Simulation summary

Calculations on the IrZr2(211) surface in I4/mcm (outermost layer Ir, subsurface Zr) with r²SCAN yield a specific surface energy of 1.89 J m⁻².

With r²SCAN, we obtain for the InAuZr(100) surface in F-43m (outermost layer half a plane of Au, subsurface ZrIn) a specific surface energy of 1.74 J m⁻².

With r2SCAN+rVV10, we obtain for the BiAsSe(010) surface in C2/m (outermost layer BiAsSe, subsurface BiAsSe) a specific surface energy of 0.33 J m⁻².

With r²SCAN, we obtain for the chondrodite Mg5Si2O8F2(001) surface (outermost layer O, subsurface MgO) a specific surface energy of 1.67 J m⁻².

With r2SCAN+rVV10, we obtain for the (10-1) surface of C13H13AgN4O3S in P-1 (ending in 2 H over C2H and C3H) a specific surface energy of 0.13 J m⁻².

Calculations on the (111) surface of L12 Cu3Al in Pm-3m (ending in Cu3Al over Cu3Al) with r²SCAN yield a specific surface energy of 1.47 J m⁻².

With r²SCAN, we obtain for the Ru6WSc5(010) surface in Cmmm (outermost layer 2 Sc, subsurface 2 Ru) a specific surface energy of 2.07 J m⁻².

With r²SCAN, we obtain for the InPd5P(112) surface in P4/mmm (outermost layer 2 Pd, subsurface PdInP) a specific surface energy of 1.37 J m⁻².

Calculations on the (010) surface of SrCo2(PO4)2 in P-1 (ending in O over Co) with r2SCAN+U yield a specific surface energy of 0.53 J m⁻².

With r²SCAN, we obtain for the (100) surface of MgGe2O5 in C2/c (ending in O over O and MgGe2O) a specific surface energy of 0.64 J m⁻².

Calculations on the (0001) surface of Li2ZrF6 in P-31m (ending in half a plane of Li over 3 F) with r²SCAN yield a specific surface energy of 0.56 J m⁻².

Calculations on the δ-SnAu(0001) surface in P63/mmc (outermost layer half a plane of Sn, subsurface Au) with r²SCAN yield a specific surface energy of 0.84 J m⁻².